## Ag5 Cu1 Sn2 (Pm, no. 6)
r²SCAN results
lattice constant a: 5.067 Å
lattice constant b: 4.727 Å
lattice constant c: 6.038 Å
density: 9.650 g/cm³
mean distance to the nearest neighbour: 2.873 Å
β of the conventional cell: 90.18 °

## Au2 Br5 Cl1 Cs2 (Fmm2, no. 42), -1.5% biaxial strain in the (001) plane
PET-OMat-S (machine-learned potential) results
volume: 36.0 Å³ per atom

## Hf1 O4 Sn1 (Cmmm, no. 65), +0.5% biaxial strain in the (001) plane
PBEsol results
volume: 12.4 Å³ per atom

## Ca1 Cd1 O6 Si2 (C2/c, no. 15)
PBEsol results
volume: 12.2 Å³ per atom

## Hf3SSe5 (P3m1), at 1 GPa
LDA results
computed smallest direct gap: 1.130 eV

## ordered NiGa0.5Al0.5 (P4/mmm, no. 123)
PW91 results
density of states within about 0.2 eV of the Fermi level: 0.425 states/eV per atom
mean Fermi velocity: 6.930 10⁵ m/s

## La5 Sn3 (P63/mcm, no. 193)
PBEsol results
formation energy: -0.70 eV per atom

## Ag1 Al1 Pt2 Ta12 (P2/m, no. 10)
MACE-MPA-0 (machine-learned potential) results
volume: 17.3 Å³ per atom

## Bi1 La1 O6 Sc2 (P3m1, no. 156), at 5 GPa
PBE results
computed band gap: 1.99 eV

## α-titanium (P63/mmc, no. 194)
PBE results
bulk modulus: 112 GPa
experimental value: bulk modulus = 107.7 GPa (293 K)

## BiSb (bismuth antimonide) (P63/mmc, no. 194)
PBE+D4 results
volume: 31.6 Å³ per atom

## Br1 Cl1 Cu1, sheet
PBE+U results
largest spin moment on one atom: 0.555 μB